{"formula": "RuCl4 adsorbed on Ru/Si-terminated CsCl-type RuSi(110) precovered with 4.1 I per nm²", "case": "0.97 nm² cell", "xc": "optB88-vdW//rev-vdW-DF2", "remark": "the same calculation in rev-vdW-DF2 missed its lab check on clean surfaces; the layer rearranges into a higher form than its reference, and a lower one may exist; an adsorbed state may be short-lived", "chemisorption or physisorption energy (negative if bound) [eV]": -2.92, "shift in adsorption energy vs. the clean surface (positive if weaker) [eV]": 1.35}
{"formula": "NiAl", "sg": "Pm-3m", "case": "randomly placed P atoms on Al sites, 11.8 per 100 lattice sites, or 24% of the Al sites", "xc": "LDA on PBEsol geometries", "remark": "many defects may have changed form on relaxing; not fully relaxed", "Fermi-level DOS per atom [states/(eV atom)]": 0.33}
{"formula": "otherwise clean GaAs(111)A with the 2×2 reconstruction", "case": "reaction AsH2C(CH3)3(g) + CH3* → AsHC(CH3)3* + CH4(g) (exchange with a surface group; the molecule's H atom bonds to the surface group's C atom, and the rest of the molecule stays on the surface) at a surface Ga atom, adjacent As-H group, surface supercell of 1.66 nm²", "xc": "transition-state theory on rev-vdW-DF2//r²SCAN+rVV10", "remark": "not checked against measurements", "log10 of the surface reaction rate constant in s⁻¹, starting from the adsorbed state, at 400 °C": 4.9, "log10 of the surface reaction rate constant in s⁻¹, starting from the adsorbed state, at 550 °C": 6.2, "log10 of the surface reaction rate constant in s⁻¹, starting from the adsorbed state, at 700 °C": 7.2}
{"formula": "clean β-Ga2O3(010) slab", "case": "C atom (in C2H5; bonded to 3 H and C) of reacted GaEt3 (split into C4H10Ga (on O) and C2H5 (on Ga)), 0.73 nm⁻² coverage", "xc": "r²SCAN ΔSCF on r²SCAN+rVV10 geometries", "remark": "its lab check passed, but had no case like this; the surface is metastable, as it has a lower form; other products may be lower", "C 1s binding energy (referenced to the vacuum level of the adsorbate-free surface, calibrated to one measured line) [eV]": 290.51}